PBEsol+DMFT run on VMo (Cmmm) finished: largest lasting moment of a d shell in the paramagnet = 0.185 μB, largest instantaneous moment of a d shell = 1.863 μB, mass enhancement of the quasiparticles = 1.208
TASK run on Zn₃AsCl₂I (Pm, no. 6) finished: computed smallest direct gap = 2.793 eV
PET-OMAD-S (machine-learned potential) run on CuHg₂GaS₄ (I4̄, no. 82) finished: bulk modulus = 69 GPa
MACE-MPA-0 (machine-learned potential) run on ZrTiOSe (P6̄m2, no. 187) (remark: without LO-TO splitting) finished: top optical phonon = 361 cm-1